Calculated properties

Formula; Symmetry; System; Method; Remark; Substitution energy [eV]
Hf3ZrCN2; #160; substitutional P on the N site (next to 6 Hf), 1 in 8; DFT-r2SCAN; doubtful; 2.4